* Fe$_{11}$Co$_{3}$Rh$_{2}$ (Pm-3m, No. 221): r2SCAN theoretical density 8.61 g/cm^3, cohesive energy of the solid 4.92 eV atom⁻¹, density of states at the Fermi level 0.446 per eV per atom
* Mo9H11 (R-3m): r2SCAN compression modulus 251 GPa
* CoMnO$_{3}$(OH) (Pm, No. 6): r2SCAN compression modulus 215 GPa
* RbMnP (P4/nmm, No. 129): r2SCAN net spin moment 0.0 μB per atom
* Y6Ni9Zn14 (Fm-3m): r2SCAN theoretical density 7.32 g/cm^3, cohesive energy of the solid 3.38 eV atom⁻¹, density of states at the Fermi level 0.573 per eV per atom
* Mn$_{2}$Hf$_{3}$Ta$_{2}$O$_{13}$ (C2/m, No. 12): PBE V/N 14 Å³/atom
* K3Au3As2 (R-3m): HSE06 calculated electronic band gap 1.6 eV
* TlWCl$_{6}$ (I-4m2, No. 119): r2SCAN net spin moment 0.0 μB per atom
* La$_{2}$Cr$_{2}$As$_{2}$O$_{3}$ (I4/mmm, No. 139): r2SCAN maximum local magnetic moment 2.43 μ_B, saturation magnetization 0.00 T, energy change from FM to the most stable non-FM ordering -221.9 meV per magnetic atom
* La3SnSe3 (C2): r2SCAN+rVV10 net spin moment 0.0 μB per atom
* V$_{3}$Tc$_{2}$F$_{15}$ (Cm, No. 8): r2SCAN+U maximum local magnetic moment 2.07 μ_B, saturation magnetization 0.08 T, magnitude of the spin polarization at the Fermi level 100 %
* Rb$_{2}$HgF$_{4}$ (I4/mmm, No. 139): r2SCAN net spin moment 0.0 μB per atom